TaMoN2 (Imm2) by DFT (PBEsol) → average volume per atom 10 Å³/atom